First-principles data

GGA-PBEsol gives GaN3Sc2 [Immm] a theoretical band gap of 0.8 eV.

LDA gives a sheet of HfNCl [Pmmn] (2 layers) a theoretical band gap of 2.0 eV. As measured, bulk HfNCl (β, R-3m) has a band gap of 3.5 eV (indirect, approximate).

GGA-PBE gives the AuBr3Rb (0 1 0) surface [C2/m] (11.2 Å film) a theoretical band gap of 1.0 eV.

HSE06@PBE gives the (110) surface of CsKTe3 [Cmc21] (20.8 Å film) a theoretical band gap of 1.1 eV.